Ta4WC5 (#71), (010) surface plane, t_film = 6.6 Å by PBEsol => specific surface energy 1.8 J m⁻²